V_O + H near the interface of a-Al₂O₃ on a-SiO₂, 1.2 Å into the amorphous Al2O3 from interface 2 by HSE06 (remark: one site in one model; this method missed its lab check) => Fermi level above the amorphous Al₂O₃ VBM at which charge states +1 and -1 have equal formation energy 4.17 eV